DFT results

r²SCAN predicts that CsLiMoS4 in F-43m has an energy of formation of -0.97 eV/atom.
PBEsol gives Sn2NF4Cl in Pmmm an energy of formation of -1.23 eV/atom.